{"compound": "Cs₂Mg₃MoF₁₂ (cesium magnesium molybdenum fluoride)", "space_group": "C2/m, monoclinic", "method": "HSE", "computed band gap [eV]": 2.36}
{"compound": "Y₂Au₃Zn₉ intermetallic", "space_group": "Cmcm, orthorhombic", "method": "r²SCAN", "computed band gap [eV]": 0.00}
{"compound": "Y₂CoAl₃ intermetallic", "space_group": "R3̄m, rhombohedral", "method": "r²SCAN", "computed band gap [eV]": 0.00}
{"compound": "Na₂PdCl₆ (sodium palladium chloride)", "space_group": "P2₁/c, monoclinic", "method": "r²SCAN", "computed band gap [eV]": 1.77}
{"compound": "In₂GaCrBr₆ (indium gallium chromium bromide)", "space_group": "R3̄, rhombohedral", "method": "HSE", "computed band gap [eV]": 1.55}
{"compound": "FeRhNbO6", "space_group": "P42nm", "method": "r2SCAN+U", "computed band gap [eV]": 0.08}
{"compound": "CaY2O4", "space_group": "Fd-3m", "method": "HSE", "computed band gap [eV]": 5.80}
{"compound": "NaLiMnTe₂ (sodium lithium manganese telluride)", "space_group": "P3m1, trigonal", "method": "r2SCAN+rVV10", "computed band gap [eV]": 1.81}
{"compound": "ZrTiRh intermetallic", "space_group": "P4/nmm, tetragonal", "method": "r²SCAN", "computed band gap [eV]": 0.00}
{"compound": "Ag3 Cl2 F6 Pt1", "space_group": "C2/m, monoclinic", "method": "HSE", "computed band gap [eV]": 0.00}
{"compound": "ScTaIr₂Sb₂ (scandium tantalum iridium antimonide)", "space_group": "Pmn2₁, orthorhombic", "method": "HSE", "computed band gap [eV]": 1.28}
{"compound": "Rb₃Hg₂F₉ (rubidium mercury fluoride)", "space_group": "P3̄m1, trigonal", "method": "HSE", "computed band gap [eV]": 0.47}
{"compound": "Ag1 F4 Li1 O4 V2", "space_group": "P2/c, monoclinic", "method": "HSE", "computed band gap [eV]": 3.17}
{"compound": "Bi3 F1 O4", "space_group": "P2/c, monoclinic", "method": "r²SCAN", "computed band gap [eV]": 2.73}
{"compound": "C16H16FNO3", "space_group": "P21", "method": "HSE", "computed band gap [eV]": 3.44}
{"compound": "Co1 I1 Te1", "space_group": "Pmmn, orthorhombic", "method": "HSE", "computed band gap [eV]": 0.00}
{"compound": "Na1 P2 S6 Sb1", "space_group": "P2₁, monoclinic", "method": "HSE", "computed band gap [eV]": 3.04}
{"compound": "NaBaBiZrO6", "space_group": "F-43m", "method": "HSE", "computed band gap [eV]": 3.03}
{"compound": "Ca₂MnGa₃ intermetallic", "space_group": "Cmcm, orthorhombic", "method": "r²SCAN", "computed band gap [eV]": 0.00}
{"compound": "AcScGa₂O₆ (actinium scandium gallium oxide)", "space_group": "R3̄, rhombohedral", "method": "HSE", "computed band gap [eV]": 4.88}
{"compound": "MnPO4", "space_group": "C2/c", "method": "HSE", "computed band gap [eV]": 3.31}
{"compound": "HfTiO₄ (hafnium titanium oxide)", "space_group": "I4₁md, tetragonal", "method": "HSE", "computed band gap [eV]": 3.97, "lab value": "HfTiO4 (orthorhombic, Pbcn): optical gap = 3.42 eV (nanostructure, nanocrystalline sputtered film, allowed indirect transition, optical transmission)"}
{"compound": "CsZnUSe3", "space_group": "Cmcm", "method": "HSE", "computed band gap [eV]": 1.34}
{"compound": "O7 Si2 Yb1 Zr1", "space_group": "C2, monoclinic", "method": "r²SCAN", "computed band gap [eV]": 0.54}
{"compound": "Cu1 O6 Te1 Ti1", "space_group": "C2/c, monoclinic", "method": "HSE", "computed band gap [eV]": 3.47}
{"compound": "RbK₄Np₃O₁₂ (rubidium potassium neptunium oxide)", "space_group": "Im3̄m, cubic", "method": "r²SCAN", "computed band gap [eV]": 0.55}
{"compound": "Cs₂AgU₃S₈ (cesium silver uranium sulfide)", "space_group": "Cm, monoclinic", "method": "HSE", "computed band gap [eV]": 0.24}
{"compound": "Rb₃AuPb₄ intermetallic", "space_group": "Pmmn, orthorhombic", "method": "HSE", "computed band gap [eV]": 0.67}
{"compound": "Ta₂Pt intermetallic", "space_group": "Fmmm, orthorhombic", "method": "r²SCAN", "computed band gap [eV]": 0.00}
{"compound": "Sr₃Rh₂Zn₂ intermetallic", "space_group": "Pbcm, orthorhombic", "method": "r²SCAN", "computed band gap [eV]": 0.00}
{"compound": "CePtGe (cerium platinum germanide)", "space_group": "Pmmn, orthorhombic", "method": "HSE", "computed band gap [eV]": 0.00}
{"compound": "LiPbGaF₆ (lithium lead gallium fluoride)", "space_group": "P312, trigonal", "method": "HSE", "computed band gap [eV]": 6.46}